Calculated properties

underdense amorphous InGaZnO4 of density 4.75 g/cm³, Zn atom (bonded to 4 O; 2.93 Å from the defect) at interstitial H (charge -1; as H on metal; nearest metals Zn at 1.7 Å, In at 1.8 Å, Zn at 2.9 Å, In at 3.2 Å and Ga at 3.3 Å) by LAK on r²SCAN geometries (remark: such values missed their lab check; a learned potential made the glass; usually not the lowest form at this charge) → electric quadrupole interaction constant C_Q(⁶⁷Zn) 33.4 MHz
alpha-quartz silicon(IV) oxide [P3221, No. 154], Fe_i defect, net magnetization 3 μB (q = -1), 2 μB (q = -2), metastable geometry for q = -2 by DD-r²SCAN (remark: one vibration describes it poorly; such values missed their lab check) → S_HR in charge state -1, from the geometry of charge state -2 39, ħω_eff, charge state q = -1, along the -1/-2 configuration coordinate 32 meV, ħω_eff, charge state q = -2, along the -1/-2 configuration coordinate 30 meV, 0 K emission peak width (FWHM) for capture of a VBM hole by the -2 charge state 0.50 eV
pristine Mo(110) after an uptake of 3.6 Cl atoms nm⁻², recoil ejection of Cl from the surface, individual trajectory of chlorine recoiling perpendicularly outward from the very top of the slab, initial kinetic energy 4.735 eV, 3 Cl–Mo bonds to the surface, 0 K, 0.84 nm² cell by r²SCAN molecular dynamics → maximum force opposing ejection of the Cl atom 2.06 eV/Å, outward z-displacement of Cl at max. force 0.69 angstrom, trajectory angle to the surface normal upon detachment of the chlorine 5 °, kinetic energy of the outgoing chlorine atom transverse to the surface normal as it comes free 0.01 eV, kinetic energy of the substrate when Cl clears the surface 0.07 eV, largest substrate-atom displacement u_max at the instant the emitted Cl gets clear 0.14 angstrom
the gas-phase reaction Hf(N(CH3)2)4 + SiH(NH2)3 → HfH(N(CH3)2)3 + Si(NH2)3(N(CH3)2), second reactant: a molecular model of a hydride on nitride; surface modeled: silicon nitride by collision-limit rate theory on PW6B95-D3(BJ)//ωB97X-D3(BJ) (remark: not checked against measurements; no saddle was found, and the real rate may be far lower) → log10 rate constant (upper bound, cm3 molecule-1 s-1, 100 °C, high-P limit) -13.8, log10 rate constant (upper bound, cm3 molecule-1 s-1, 200 °C, high-P limit) -12.9, log10 rate constant (upper bound, cm3 molecule-1 s-1, 300 °C, high-P limit) -12.3, log10 rate constant (upper bound, cm3 molecule-1 s-1, 400 °C, high-P limit) -11.9
surface reaction CH3C(CH)CH2* + O* ⟶ CH2C(CH)CH2* + OH* on the Ru(10-15) slab by rev-vdW-DF2 → C-H separation at the saddle point for the dissociating bond 1.49 angstrom, forming H-O bond distance at the TS 1.33 angstrom, transition-state imaginary-mode wavenumber with immobile slab atoms, sign dropped 1486 cm^-1, total net Bader charge of the adsorbed species in the TS geometry -1.34 e, zero-point vibrational energy correction to the forward reaction barrier -0.16 eV
Zintl phase sodium thallide, at the r2SCAN equilibrium geometry by LAK + Boltzmann transport with a constant mean free path (remark: the same calculation in r2SCAN missed its lab check; the lattice has imaginary phonons at 295 K in one or more functionals) → single-band carrier concentration at 295 K from the absolute value of the mean R_H 0.799 ×10²² cm⁻³, Hall mobility per nm of mean free path at 295 K 3.00 cm²/(V s)
amorphous HfO2 with 6.7 OH per 100 Å² of surface, reaction O-[C3H7Cl2Si]* + HfCp(NMe2)3 → O-Hf(C5H5)(NMe2)2* + [C3H7Cl2Si]NMe2* (HfCp(NMe2)3 = (cyclopentadienyl)tris(dimethylamido)hafnium) at a full inhibitor layer of trichloro(propyl)silane (bound by Si(nPr)Cl3 + H* → SiC3H7Cl2* + HCl; 2.5 per nm²), less one molecule per cell,, 1.19 nm² surface unit cell, gas-phase pressure of 10 Pa by transition-state theory on ωB97M-V//r²SCAN+rVV10 (remark: not checked against measurements; one patch of a glass that a learned potential made; other bonds change too; with estimated vibrations) → log10 of the net rate per site in s⁻¹ at 150 °C, ignoring competing reactions -14.9, log10 of the net rate per site in s⁻¹ at 250 °C, ignoring competing reactions -13.4, log10 of the net rate per site in s⁻¹ at 350 °C, ignoring competing reactions -12.4
adsorbed CH3O on the (211) surface of rhodium, supercell area of 1.07 nm² by RPBE//rev-vdW-DF2 → average formation energy per adsorbate at a coverage of 0.9 nm⁻², relative to gas-phase CH4, H2O and H2 1.11 eV, average formation energy per adsorbate at a coverage of 3.7 nm⁻², relative to gas-phase CH4, H2O and H2 1.28 eV, average formation energy per adsorbate at a coverage of 5.6 nm⁻², relative to gas-phase CH4, H2O and H2 1.52 eV, average formation energy per adsorbate at a coverage of 7.5 nm⁻², relative to gas-phase CH4, H2O and H2 1.72 eV, average formation energy per adsorbate at a coverage of 8.4 nm⁻², relative to gas-phase CH4, H2O and H2 1.81 eV, average formation energy per adsorbate at a coverage of 9.4 nm⁻², relative to gas-phase CH4, H2O and H2 1.97 eV
the aqueous reaction H3PO4 + H12N4O2Si4 (SMILES O[Si]1(O)N[SiH2]N[SiH2]N[SiH2]N1) → Si(OH)2(OP(O)(OH)2)(NHSiH2NHSiH2NHSiH2NH2), undissociated molecules at 1 mol/L in pure water, no explicit solvent by DLPNO-CCSD(T)/CBS//B3LYP-D4 plus ωB97M-V/SMD solvation (remark: checked against only a few measurements) → G(products) − G(reactants) at 25 °C -53.3 kJ mol⁻¹
elemental silicon-I, Pt_Si defect, charge state +1, 1 unpaired electron, free-carrier scattering neglected, defect concentration 1 × 10²⁰ cm⁻³ by r²SCAN + T-matrix and Boltzmann transport (remark: this method missed its lab check on dopants that give free carriers; leaves out scattering by the defect's spin or reorientation; rough, as its electronic state depends on the k-points) → LTC at 300 K with a 20 nm boundary MFP 11.9 W m⁻¹ K⁻¹, LTC at 300 K with a 100 nm boundary MFP 20.2 W m⁻¹ K⁻¹, LTC at 300 K with a 1000 nm boundary MFP 26.5 W m⁻¹ K⁻¹
GaAs (gallium monoarsenide) [P63mc, No. 186], glide on (0001) with slip vector 1/3[2-1-10], shuffle-type slip plane by DFT (r2SCAN) → magnitude of the slip vector 3.994 angstrom
Cu2O (red copper oxide) [Pn-3m, No. 224], As_O defect by hybrid DFT (HSE06) (remark: spin-orbit coupling matters here, and is left out; not checked against measurements) → donor level (+/0) above E_v 0.24 eV, donor level (+/0) below E_c 1.79 eV, acceptor level (0/−) above E_v 0.56 eV, acceptor level (0/−) below E_c 1.47 eV
WC (tungsten monocarbide) [P-6m2, No. 187], Na_i diffusion by DFT (r2SCAN) (remark: not checked against measurements) → migration energy along [001] 1.75 eV, migration energy for three-dimensional diffusion 2.07 eV, dissolution energy of Na at the rate-limiting saddle point (reference: bulk sodium) 13.27 eV
bare W(110) surface, reaction HfCp(NMe2)3 → C11H22HfN3* + H* (by C-H scission; HfCp(NMe2)3 = (cyclopentadienyl)tris(dimethylamido)hafnium) at a full inhibitor layer of butanoic acid (bound by nPrCOOH → C4H7O* + O* + ½ H2; 4.0 per nm²), surface cell area 1.48 nm² by optB88-vdW//r²SCAN+rVV10 (remark: not checked against measurements) → E_TS relative to the separated reactants -0.24 eV, E_a from the adsorbed state 1.09 eV, inhibitor-induced shift in transition-state energy (inhibited minus uninhibited surface, each at its best site) 2.28 eV
surface-bound SiBr2Cl on silicon-terminated NbSi2(10-12) by RPBE//rev-vdW-DF2 (remark: the same calculation in rev-vdW-DF2 missed its lab check; some starts fell apart, so it may be short-lived) → energy of formation from HCl(g), SiH4(g), HBr(g) and H2(g) -2.19 eV